LiB15 (Imma) / DFT (r2SCAN) / permittivity at 633 nm (ε1): 11 / permittivity at 633 nm (ε2): 2.2
trigonal AgCu₂P₂Y (P3̄m1) / hybrid DFT (HSE06) / computed band gap: 0.0 eV